Calculated properties

## GaInO4Zn, recoiling O atom, layered, Ga/Zn-ordered structure, axes b < a < c, bonded to 3 In and 1 Zn, 182-atom cell at 0 K, kicked about 3° off [001], 60° from pointing at a bonded neighbour, on a line that passes 1.7 Å from the Zn atom 4.1 Å ahead
r²SCAN molecular dynamics results
peak kinetic energy of the most energetic secondary recoil for a primary recoil of 11.9 eV: 0.8 eV
peak kinetic energy of the most energetic secondary recoil for a primary recoil of 13.1 eV: 0.9 eV